formula & case & theory & remark & result \\
\hline
2×2 adatom structure of clean Ge(111) & reaction H2O(g) → OH* + H* (dissociative adsorption; OH goes to the Ge adatom and H to the Ge rest atom) at an adatom and the nearest rest atom (bare Ge and bare Ge), 1.66 nm² cell & RPBE//r²SCAN+rVV10 & r2SCAN+rVV10 missed its lab check on barriers & activation barrier relative to the adsorbed state 0.85 eV; transition-state energy relative to the separated reactants 0.81 eV; barrier for the reverse reaction 1.10 eV \\
fluorine-passivated Si(100)-2×1 surface with one fluorine atom on each dimer atom & etch step CF3(g) → CF3 (on the site's neighbour Si), with none of the surface's bonds parted (the first reaction of CF3• near the Si-Si back bond of (*Si)2(*SiF)SiF), 1.18 nm² cell & rev-vdW-DF2//r²SCAN+rVV10 & r2SCAN+rVV10 missed its lab check on barriers; another bond may react more easily; semilocal DFT tends to lower or remove radicals' barriers & activation barrier relative to the adsorbed reactants 0.31 eV; transition-state energy relative to the separated reactants 0.10 eV; reverse activation barrier 0.38 eV; overall reaction barrier, taken as the greatest climb from any state to one after it 0.31 eV \\
fluorinated α-Al2O3(0001) with 10.2×10¹⁴ F/cm² & ligand transfer F* + Al(CH3)3 → CH3* + AlF(CH3)2, which hands CH3 to a top Al atom (originally bonded to 2 O and 2 F; already with 2 CH3 in place of as many F), 1.37 nm² cell & rev-vdW-DF2//r²SCAN+rVV10 & r2SCAN+rVV10 missed its lab check on barriers; a lower path may exist; the barrier may be largely the molecule's release from another site; the starting surface has a lower form & activation barrier relative to the adsorbed state 1.86 eV; transition-state energy relative to the separated reactants 0.97 eV; Ea,rev (from the adsorbed products) 0.19 eV \\
α-quartz SiO2(10-10), vicinal silanol coverage 7.6 nm⁻² & reaction O-H* + SiH3(NiPr2) → O-SiH3* + HNiPr2 (first ligand exchange), 1.31 nm² cell & RPBE//r²SCAN+rVV10 & r2SCAN+rVV10 missed its lab check on barriers & activation barrier, largest rise from a minimum to a saddle 0.28 eV; transition-state energy relative to the separated reactants 0.74 eV; activation energy of the reverse step, largest rise from a minimum to a saddle 0.83 eV; overall energy barrier including desorption (largest rise from any state to a later one) 0.74 eV \\
bare Ag(111) & etch step CH3F(g) → CH3 (on 2 Ag) + F (on 3 Ag) (CH3F breaking its C-F bond), 1.15 nm² cell & rev-vdW-DF2//r²SCAN+rVV10 & not checked against measurements & activation barrier relative to the adsorbed state 1.51 eV; transition-state energy relative to the separated reactants 1.35 eV; reverse activation barrier, Ea,rev 0.99 eV; overall activation barrier (maximum energy increase from any state to a subsequent one) 1.51 eV \\
Si0.5Ge0.5(100)-2×1 capped with one Cl per dimer atom & etch step (*GeCl)(*Si)2SiCl + H(g) → (*Si)2SiHCl + *GeCl• (H• breaking the Si-Ge dimer bond, from the Si side), at a site where one Si atom starts bonded to Cl at 2.05, Si at 2.35, Si at 2.36, Ge at 2.47 Å, 1.22 nm² cell & r²SCAN+rVV10 & this method missed its lab check on barriers; no saddle was found; one random arrangement of the alloy; semilocal DFT tends to lower or remove radicals' barriers & transition-state energy relative to the initial state of the path 0.00 eV \\
(10-10) surface of fluorinated wurtzite-type ZnO, 11.9 F atoms/nm² & ligand transfer F* + WCl6 → Cl* + WFCl5, which hands Cl to a top Zn atom (originally bonded to 4 F and 1 O), 1.34 nm² cell & HSE06-D3(BJ)//r²SCAN+rVV10 & r2SCAN+rVV10 missed its lab check on barriers; the surface is metastable, as it has a lower form & activation barrier relative to the adsorbed state 0.57 eV; transition-state energy relative to the separated reactants -0.12 eV; Ea,rev (from the adsorbed products) 0.83 eV; overall barrier including desorption (largest rise from any state to a later one) 0.57 eV \\
InAs(110) surface, no adsorbates or surface termination groups & reaction Ti(NMe2)4 → Ti(NMe2)3* + NMe2* (dissociative adsorption), 1.57 nm² cell & r²SCAN+rVV10 & this method missed its lab check on barriers; a higher saddle may lie on the way; the saddle covers only a later part of the step & activation barrier relative to the adsorbed state 0.51 eV; transition-state energy relative to the separated reactants -0.82 eV; effective energy barrier (largest climb from any state to any later state on the path) 0.51 eV \\
clean cobalt (0001) surface & reaction NH3 → NH2* + H* (dissociative adsorption), 0.84 nm² cell & RPBE//r²SCAN+rVV10 & r2SCAN+rVV10 missed its lab check on barriers & activation barrier relative to the adsorbed state 1.35 eV; transition-state energy relative to the separated reactants 0.93 eV; barrier for the reverse reaction 1.01 eV \\
beta-Si3N4 (0001) surface, 6.0 NH2/nm² + 6.0 NH/nm² & reaction N-SiHCl2* + NH2 → N-SiHCl(NH2)* + Cl (ligand's substitution by a radical; following N-H* + SiHCl3 → N-SiHCl2* + HCl; the grafted Si is bonded to one NH of the surface), 1.50 nm² cell & RPBE//r²SCAN+rVV10 & not checked against measurements; a barrierless path may exist; a higher saddle may lie on the way; a lower path may exist; an electron probably moves on adsorption; the surface has already gained unpaired spins & activation barrier relative to the adsorbed state 0.99 eV \\
clean Si0.75Ge0.25(001)-2×1, strained to the lattice of Si (−1.0%) & reaction Pb (adatom) + Si (top layer) → Pb (top layer) + Si (adatom) (an adatom's exchange into the top layer), 2.36 nm² cell & rev-vdW-DF2//r²SCAN+rVV10 & not checked against measurements; a structure isn't fully relaxed; one random arrangement of the alloy & energy barrier 1.30 eV; barrier for the reverse reaction 0.94 eV \\
CaMgSi2O6 in non-crystalline form & reaction Ca-O + NH3 → Ca-NH2 + H-O of one molecule with one Ca-O bond, at the bond with the lowest transition state found & rev-vdW-DF2 on r²SCAN+rVV10 geometries & barely checked against measurements; a learned potential made the glass; probably about 0.2 eV too low, to judge by coupled cluster on molecules; the search is unsure in glasses with a metal; the attacked bond doesn't fully break; includes the molecule's move from another atom, where it may react more easily & reaction barrier measured from the molecule's most stable state beside the bond 1.10 eV \\
ZrSiO4 in non-crystalline form & reaction Si-O + NH3 → Si-NH2 + H-O of one molecule with one Si-O bond, at one 1.64 Å bond picked as typical, with the attacked Si bonded to 4 O, and the leaving O to 1 Si and 2 Zr at angles of 113° and 132° to the bond & rev-vdW-DF2 on r²SCAN+rVV10 geometries & barely checked against measurements; a learned potential made the glass; other bonds change too; probably about 0.2 eV too low, to judge by coupled cluster on molecules; the search is unsure in glasses with a metal; includes the molecule's move from another atom, where it may react more easily & reaction barrier measured from the molecule's most stable state beside the bond 3.18 eV \\
clean (110) InP & reaction Ga(CH3)3(g) → Ga(CH3)2* + CH3* (dissociative adsorption; Ga(CH3)2 goes to the P atom and CH3 to the In atom) at two top atoms that face each other across a trough (bare In and bare P), 1.47 nm² cell & RPBE//r²SCAN+rVV10 & r2SCAN+rVV10 missed its lab check on barriers & energy barrier relative to the adsorbed reactants 0.05 eV; transition-state energy relative to the separated reactants 0.09 eV; activation energy of the backward reaction 0.04 eV; overall Ea (max. rise from any state to a later state) 0.09 eV \\
4H-SiC(0001), with one H on each top Si atom & etch step (*C)SiF3 + HF(g) → *CH + SiF4(g) (HF breaking the last Si-C back bond; once the site has reacted with 2 HF), 0.98 nm² cell & r²SCAN+rVV10 & this method missed its lab check on barriers; a higher saddle may lie on the way; on the hexagonally stacked one of this polytype's two terraces; other bonds change too; the saddle covers only a later part of the step & activation barrier relative to the adsorbed reactants 1.41 eV; transition-state energy relative to the separated reactants 1.18 eV \\
hydroxylated β-Ga2O3(010), with 5.8 terminal OH and 5.8 bridging OH per nm² & etch step *Ga + *OH + HF(g) + HF(g) → *Ga-F + HF(g) + H2O(g) (HF turning OH into H2O, with a second HF as the proton's relay), 1.37 nm² cell & RPBE//r²SCAN+rVV10 & not checked against measurements; a higher saddle may lie on the way; the saddle covers only a later part of the step & activation barrier relative to the adsorbed reactants 0.08 eV; transition-state energy relative to the separated reactants -0.76 eV \\
clean In2O3(111), bixbyite (D5_3) structure & ligand transfer O* + CF4 → O-CF3* + F*, which hands F to a top In atom (originally bonded to 5 O), 1.78 nm² cell & r²SCAN+rVV10 & not checked against measurements; the ligand ends on another atom & activation barrier relative to the adsorbed state 2.41 eV; transition-state energy relative to the separated reactants 2.04 eV; reverse activation barrier, Ea,rev 4.05 eV; overall activation barrier (maximum energy increase from any state to a subsequent one) 2.41 eV \\
hydroxylated monoclinic HfO2(-111) surface with terminal and bridging OH densities of 2.3 and 2.3 nm⁻², respectively & reaction O-H* + FeCp2 → O-Fe(C5H5)* + CpH (first ligand exchange), 1.31 nm² cell & RPBE//r²SCAN+rVV10 & r2SCAN+rVV10 missed its lab check on barriers; a spin crossing wasn't calculated; its electronic state is in doubt; the path was followed in a higher electronic state & activation barrier relative to the adsorbed state 2.62 eV; transition-state energy relative to the separated reactants 2.94 eV; activation energy of the reverse reaction starting from the adsorbed products 0.67 eV; overall energy barrier including desorption (largest rise from any state to a later one) 2.94 eV \\
uncovered AlN (10-10) crystal face & etch step *AlBr + HBr(g) → *AlBr-Br + H (on 1 N), where Br is shared with Al (HBr splitting its H-Br bond; once the site has reacted with 1 HBr), 0.93 nm² cell & HSE06-D3(BJ)//r²SCAN+rVV10 & not checked against measurements; a barrierless path may exist; the molecule first splits at other atoms & Ea from an intermediate 0.24 eV; transition-state energy relative to the separated reactants -0.83 eV \\
monolayer MoS2, with one top S in 16 missing & reaction TiCl4 → TiCl3* + Cl* (dissociative adsorption), 1.40 nm² cell & HSE06-D3(BJ)//r²SCAN+rVV10 & r2SCAN+rVV10 missed its lab check on barriers; a spin crossing wasn't calculated; the saddle may be that of another motion & activation barrier relative to the adsorbed state 0.53 eV; transition-state energy relative to the separated reactants -0.26 eV; effective energy barrier (largest climb from any state to any later state on the path) 0.53 eV \\
Al3O3N in non-crystalline form & reaction Al-N + NH3 → Al-NH2 + H-N of one molecule with one Al-N bond, at one 2.04 Å bond picked for a low transition state, with the attacked Al bonded to 1 O and 3 N, and the leaving N to 4 Al at angles of 107°, 110° and 112° to the bond & rev-vdW-DF2 on r²SCAN+rVV10 geometries & barely checked against measurements; a learned potential made the glass; other bonds change too; probably about 0.2 eV too low, to judge by coupled cluster on molecules; the search is unsure in glasses with a metal; includes the molecule's move from another atom, where it may react more easily; next to no barrier is left with zero-point energy & reaction barrier measured from the molecule's most stable state beside the bond 0.06 eV \\
GeS2 in non-crystalline form & reaction Ge-S + NH3 → Ge-NH2 + H-S of one molecule with one Ge-S bond, at one 2.22 Å bond picked as typical, with the attacked Ge bonded to 4 S, and the leaving S to 2 Ge at an angle of 100° to the bond & r²SCAN on r²SCAN+rVV10 geometries & barely checked against measurements; a learned potential made the glass; other bonds change too; probably about 0.2 eV too low, to judge by coupled cluster on molecules; the highest of 2 saddles; includes the molecule's move from another atom, where it may react more easily & reaction barrier measured from the molecule's most stable state beside the bond 1.23 eV \\
hydroxylated rutile SnO2(110) with 4.7 terminal and 4.7 bridging OH groups per nm² & reaction O-H* + SiMe3(NMe2) → O-SiMe3* + HNMe2 (first ligand exchange), 1.29 nm² cell & HSE06-D3(BJ)//r²SCAN+rVV10 & r2SCAN+rVV10 missed its lab check on barriers; a barrierless path may exist; a higher saddle may lie on the way; a lower path may exist; sensitive to the slab's thickness; the saddle covers only a later part of the step & activation barrier, largest rise from a minimum to a saddle 0.70 eV \\
a-Si:H with 10 at.% H (H12Si108 model) & reaction Si-Si + H2S → Si-SH + H-Si of one molecule with one Si-Si bond, mean over 3 typical bonds & PBE0-D3(BJ) on r²SCAN+rVV10 geometries & barely checked against measurements; a learned potential made the glass; probably about 0.2 eV too low, to judge by coupled cluster on molecules; many such bonds gave no path; at some sites the attacked bond doesn't fully break; at some sites it includes the molecule's move from another atom, where it may react more easily & reaction barrier measured from the molecule's most stable state beside the bond 1.07 eV \\
bare GaN(10-10) & reaction WF6 → WF5* + F* (dissociative adsorption), 0.99 nm² cell & RPBE//r²SCAN+rVV10 & r2SCAN+rVV10 missed its lab check on barriers; a higher saddle may lie on the way; the saddle covers only a later part of the step & activation barrier relative to the adsorbed state -0.02 eV; transition-state energy relative to the separated reactants -0.76 eV \\
bare AlAs(001)-c(4×4)β & reaction Al(CH3)3(g) → Al(CH3)2* + CH3* (dissociative adsorption) at the two atoms of one dimer (bare As and bare As), the dimer is the middle one of its block, 1.28 nm² cell & rev-vdW-DF2//r²SCAN+rVV10 & r2SCAN+rVV10 missed its lab check on barriers & energy barrier relative to the adsorbed reactants 1.40 eV; transition-state energy relative to the separated reactants 0.82 eV; activation energy of the backward reaction 1.77 eV; overall Ea (max. rise from any state to a later state) 1.40 eV \\
LiF(100) & ligand transfer F* + Zn(acac)2 → acac* + ZnF(acac), which hands acac to a top Li atom (originally bonded to 5 F), 1.18 nm² cell & ωB97M-V//r²SCAN+rVV10 & r2SCAN+rVV10 missed its lab check on barriers; a higher saddle may lie on the way; crowded by its periodic images; no saddle was found; the ligand ends on another atom & activation barrier relative to the adsorbed state 2.72 eV; overall barrier including desorption (largest rise from any state to a later one) 2.72 eV \\
amorphous Si2N2O with 1.7 NH2, 3.4 OH and 3.4 NH per nm² & etch step (*O)SiF3 + H2O(g) → *OH + SiF3(OH)(g) (H2O breaking the last Si-O back bond; once the site has reacted with 2 HF; the site also has a dative bond to *NH2), at the Si that starts bonded to F at 1.64, F at 1.64, F at 1.67, N at 1.74 and O at 1.77 Å, whose 1.77 Å bond breaks, 1.18 nm² cell & rev-vdW-DF2//r²SCAN+rVV10 & r2SCAN+rVV10 missed its lab check on barriers; a higher saddle may lie on the way; its edge-sharing tetrahedra may be unusually reactive; one patch of a glass that a learned potential made; one site of one small amorphous model; other bonds change too; the reference surface relaxed to a lower form; the surface is metastable, as it has a lower form & activation barrier relative to the adsorbed reactants 1.62 eV; transition-state energy relative to the separated reactants 1.10 eV; activation barrier in the backward direction from an intermediate 1.79 eV \\
Zn2SiO4 in non-crystalline form & reaction Si-O + H2 → Si-H + H-O of one molecule with one Si-O bond, at one 1.6 Å bond picked for a low transition state, with the attacked Si bonded to 4 O, and the leaving O to 1 Si and 1 Zn at an angle of 109° to the bond & r²SCAN+rVV10 & barely checked against measurements; a learned potential made the glass; probably about 0.2 eV too low, to judge by coupled cluster on molecules; the search is unsure in glasses with a metal; reducing the cations instead may be far more favourable; the highest of 2 saddles; includes the molecule's move from another atom, where it may react more easily; a higher saddle may lie on the way & reaction barrier measured from the molecule's most stable state beside the bond 1.19 eV \\